{"compound": "B2 Cl1 F9 Ni2", "space_group": "P1", "system": "close pair", "method": "DFT-r2SCAN", "remark": "not the ground state", "total magnetic moment per cell [μB]": 8, "highest spin magnetic moment among all atomic sites [μB]": 1.777, "pair interaction energy E_int (negative values indicate attraction) [eV]": 0.813}
{"compound": "Cl6 Cr1 Na1 Tl2", "space_group": "P-3m1", "method": "TASK", "highest spin magnetic moment among all atomic sites [μB]": 3.187}